[LAK on r²SCAN geometries] amorphous phase of InGaZnO4 (270 K/ps quench), O atom (bonded to 1 In, 2 Ga and 1 Zn; 2.65 Å from the defect) at interstitial H (charge -1; as H on metal; nearest metals Zn at 1.7 Å, Zn at 1.7 Å, Zn at 2.4 Å, Zn at 2.5 Å and Zn at 3.0 Å) (remark: such values missed their lab check; a learned potential made the glass; usually not the lowest form at this charge): quadrupole coupling C_Q of ¹⁷O = -2.27 MHz